{"formula": "zinc-blende GaAs", "sg": "F-43m", "case": "Si on As's site next to a vacancy of Ga, charge -1, spin 1/2, about Cs symmetry, nucleus: As with 4 Ga at 2.45 to 2.47 Å, 4.0 Å from the atom with the most spin", "xc": "PBEsol on HSE06 geometries", "remark": "this charge is never the stable one; not a gapped ground state in this method", "⁷⁵As NQCC [MHz]": 6.61, "site spin magnetisation (Voronoi-cell integration) [electrons]": 0.025}